First-principles data

HSE06 hybrid DFT run on α-Al2O3 (space group R-3c), P on Al's site, charge +1, spin 1/2, about C3 symmetry, nucleus: O with 4 Al at 1.85 to 2.00 Å, 4.15 Å from the atom with the most spin, mean of 3 alike (remark: this charge is never the stable one) finished: ¹⁷O HFC principal value Aii (lowest in magnitude) = -3.32 MHz, oxygen-17 hyperfine interaction tensor eigenvalue with the middle absolute value = -3.33 MHz, principal component of A(¹⁷O) with the largest absolute value = -5.05 MHz, A_iso^core(¹⁷O) = 0.33 MHz
HSE06 hybrid DFT run on monoclinic HfO2, O-site As (AsO), charge +2, spin 1/2, on the O site with 3 Hf at a mean 2.08 Å, about C1 symmetry, nucleus: O with 4 Hf at 2.05 to 2.29 Å, 2.54 Å from the atom with the most spin (remark: this charge is never the stable one) finished: ¹⁷O HFC principal value Aii (lowest in magnitude) = -11.0 MHz, oxygen-17 hyperfine interaction tensor eigenvalue with the middle absolute value = -11.2 MHz, principal component of A(¹⁷O) with the largest absolute value = -23.5 MHz, A_iso^core(¹⁷O) = 3.02 MHz
HSE06 hybrid DFT run on ZnGaInO4 (space group P2/m), gallium–oxygen divacancy (VGa–VO), Ga and Zn ordered in rows, charge 0, spin 1/2, on the O site with 2 Ga and 2 Zn at a mean 1.99 Å, about C1 symmetry, nucleus: O with 1 Ga at 1.88 Å and 1 Zn at 1.99 Å, with the most spin finished: ¹⁷O HFC principal value Aii (lowest in magnitude) = 76.5 MHz, oxygen-17 hyperfine interaction tensor eigenvalue with the middle absolute value = 77.7 MHz, principal component of A(¹⁷O) with the largest absolute value = -294 MHz, A_iso^core(¹⁷O) = 106 MHz
HSE06 hybrid DFT run on sinoite (Si2N2O), Si-site Ge (GeSi), charge -1, spin 1/2, about C1 symmetry, nucleus: O with 1 Si at 1.61 Å and 1 Ge at 1.89 Å, 1.89 Å from the atom with the most spin (remark: this charge is never the stable one) finished: ¹⁷O HFC principal value Aii (lowest in magnitude) = -125 MHz, oxygen-17 hyperfine interaction tensor eigenvalue with the middle absolute value = -127 MHz, principal component of A(¹⁷O) with the largest absolute value = -214 MHz, A_iso^core(¹⁷O) = 22.3 MHz